{"compound": "Sc3IrPd2", "space_group": "P4/mmm", "method": "r2SCAN meta-GGA", "DOS at the Fermi level [per eV per atom]": 0.52}
{"compound": "Ti3CuAl2C", "space_group": "Fd-3m", "method": "r2SCAN meta-GGA", "Re ε_r at 633 nm wavelength": 2.2, "dielectric loss factor ε″ at 633 nm wavelength": 21}
{"compound": "Pt2AlCrO8", "space_group": "Immm", "method": "r2SCAN meta-GGA", "size of the Cr NMR quadrupolar coupling C_Q [MHz]": 23.8, "highest nuclear quadrupole resonance frequency of chromium [MHz]": 12.1}
{"compound": "FrKSnO3", "space_group": "C2/c", "method": "r2SCAN meta-GGA", "energy above hull (E_hull) [meV atom⁻¹]": 0.0, "density ρ [g/cm³]": 5.93, "formation energy E_f calculated with spin–orbit coupling (SOC) [eV/atom]": -1.746}
{"compound": "Pb2TcF8", "space_group": "C2/m", "method": "r2SCAN meta-GGA", "average Bader volume of Pb [Å3]": 21.3, "average Bader volume of Tc [Å3]": 10.5, "average Bader volume of F [Å3]": 15.6}
{"compound": "C26H20B2Br2N4O4", "space_group": "P-1", "method": "r2SCAN+rVV10", "electron DOS mass m_de [mₑ]": 9.4, "conduction-band effective DOS at 300 K [cm⁻³]": 7.2e+20, "CB1–CB2 separation [eV]": 1.89, "hole effective mass m_p* [mₑ]": 4.3, "valence band DOS mass [mₑ]": 4.9, "effective valence band density of states (300 K) [cm⁻³]": 2.7e+20}
{"compound": "Ta5Cr4Mn", "space_group": "P4/mmm", "method": "r2SCAN meta-GGA", "free-carrier plasma frequency [eV]": 5.04, "rms Fermi velocity ⟨v_F²⟩^(1/2) [×10⁵ m/s]": 4.70, "bulk resistivity × electron mean free path [×10⁻¹⁶ Ω m²]": 9.78, "smallest principal plasma frequency [eV]": 3.73, "ω_p,max [eV]": 5.58, "ρ_0λ along the best axis [×10⁻¹⁶ Ω m²]": 7.73}
{"compound": "BaPdZnAl", "space_group": "R3m", "method": "r2SCAN meta-GGA", "PDOS(E_F) of barium 5d orbitals per eV per atom of Ba": 1.09, "PDOS(E_F) of palladium 4d orbitals per eV per atom of Pd": 0.23, "PDOS(E_F) of zinc 3d orbitals per eV per atom of Zn": 0.013, "PDOS(E_F) of aluminum 3p orbitals per eV per atom of Al": 0.75}
{"compound": "Nb2FeSi2", "space_group": "Immm", "method": "r2SCAN with spin–orbit coupling", "magnetocrystalline anisotropy constant [MJ/m³]": 0.29, "anisotropy energy E_ani [meV per magnetic atom]": 0.13, "magnetic anisotropy field H_K [T]": 2.4, "magnetic hardness parameter √(K/(μ₀M_s²))": 2.01, "theoretical (BH)_max [kJ/m³]": 18, "spin-only magnetisation [T]": 0.30}
{"compound": "PbTaSe2", "space_group": "P-6m2", "method": "r2SCAN meta-GGA", "intensity reflection coefficient at 450 nm [%]": 35, "intensity reflection coefficient at 550 nm [%]": 38, "intensity reflection coefficient at 633 nm [%]": 37, "intensity reflection coefficient at 650 nm [%]": 38}
{"compound": "CrRuAs", "space_group": "Pnma", "method": "r2SCAN meta-GGA", "net magnetic moment μ [Bohr magnetons per atom]": 0.00}
{"compound": "TiV2Pd", "space_group": "Ama2", "method": "r2SCAN meta-GGA", "minimum V–V interatomic distance [Å]": 2.42, "shortest Ti–V bond length [Å]": 2.46, "shortest Ti–Pd bond length [Å]": 2.70}
{"compound": "BiCuSe3", "space_group": "C2/m", "method": "r2SCAN+rVV10", "mean atomic volume [A^3/atom]": 26.6}
{"compound": "La2RhIr3Sn4", "space_group": "P-4m2", "method": "r2SCAN meta-GGA", "remark": "metallic, and in good metals electrons carry most of the heat", "K/μ": 3.69, "longitudinal sound velocity v_L [km s⁻¹]": 4.08, "shear wave velocity [km s⁻¹]": 1.82, "Debye-averaged speed of sound [km s⁻¹]": 2.05, "T_D [K]": 218, "minimum lattice thermal conductivity κ_min [W m⁻¹ K⁻¹]": 0.55}
{"compound": "La3P2Se", "space_group": "Immm", "method": "r2SCAN+rVV10", "average interband dielectric loss factor ε″ over the 800–2500 nm band": 0.24}
{"compound": "RbTl2USe4", "space_group": "P2/m", "method": "r2SCAN+rVV10", "mean atomic volume [A^3/atom]": 31.8}